Simulation summary

HSE06 predicts that a two-dimensional crystal of AsGaSe2Te (constrained to the ScAsSe2Te lattice) (remark: doubtful) has an E_vac − E_CBM of 5.17 eV.
PBE+D3(BJ) predicts that S7SeSn4 (Cm) has an average volume per atom of 22.9 Å3/atom.
RPBE predicts that cubic O3W has a VRH Poisson's ratio of 0.265, a longitudinal acoustic velocity (polycrystalline average) of 7.668 km s⁻¹, a v_t (polycrystal) of 4.334 km s⁻¹ and a Θ_D (elastic) of 591.3 K. In experiments on O3W (phase not stated), the Debye temperature is 380 K (1 to 55 K, calorimetric, heat capacity).
PBEsol predicts that beta-O2Sb (C2/c) (under uniaxial strain of -0.8% in the [001] direction) has a CBM effective mass of 0.77 m_e.
LDA predicts that S5SeZn6 (P3m1) has an E_form of -0.89 eV atom⁻¹.
vdW-DF-C09 predicts that SiTe2 (P-3m1) (constrained to the VTe2 lattice) has a lowest zone-center optical phonon frequency (negative if imaginary) of 93.91 cm^-1.
rigid-ion Morse (force field) predicts that MgZn3O4 (P3m1) (-1.2% biaxial strain in the (11-20) plane) has a lowest zone-center optical phonon frequency (negative if imaginary) of 78.26 cm^-1.
SevenNet-0 (machine-learned potential) predicts that Al2GeO7Si (Cm) ((001)-plane biaxial strain: -0.5%) has an average volume per atom of 10.7 Å3/atom.
LDA gives C4Ge2Si3Sn3 (P3m1) a mean density of states in a window of roughly ±0.4 eV centred on E_F of 0.138 states/eV per atom.
rev-vdW-DF2 predicts that rocksalt PbSe (remark: without LO-TO splitting) has a top zone-centre optical mode of 48 cm^-1. Measurements on it find a zone-centre TO phonon of 5.4 meV, or 43.6 cm⁻¹ (far-infrared reflection).
PBE gives Hg2MgSeTe2 (P3m1) ([0001], [11-20] shear strain component = +0.75%) an E(ε) − E(0) of 0.067 meV atom⁻¹ and a τ of 0.086 GPa.
PBEsol predicts that zincblende GeSn ((001)-plane biaxial strain: -1.5%) has an average volume per atom of 28.0 Å3/atom.
PBE gives wurtzite GaAs (P63mc) a C33 of 136.7 GPa, a C44 of 31.65 GPa, a VRH Poisson's ratio of 0.240, an estimated Vickers hardness (empirical correlation) of 5.864 GPa, a longitudinal acoustic velocity (polycrystalline average) of 4.761 km s⁻¹ and a v_t (polycrystal) of 2.784 km s⁻¹. When GaAs (F-43m) is measured, the Poisson's ratio is 0.24, the longitudinal speed of sound is 5.24 km/s and the transverse speed of sound is 3.35 km/s (single crystal, 300 K, piezoelectrically active shear mode). When GaAs (phase not stated) is measured, the Knoop hardness is 750 kgf/mm² (single crystal, 25 g indentation load).
MACE-MPA-0 (machine-learned potential) gives AlO8VZn4 (P2/m) (under uniaxial strain of +1.6% in the [001] direction) an average volume per atom of 10.7 Å3/atom.
PBE predicts that delta′-NNb (P63/mmc) has an E_form of -1.15 eV atom⁻¹. When NNb (phase not stated) is measured, the formation enthalpy is -1.28 eV/atom (298 K).
WC gives CCaNa4S (P-6m2) (remark: doubtful) a mean density of states in a window of roughly ±0.2 eV centred on E_F of 0.124 states/eV per atom.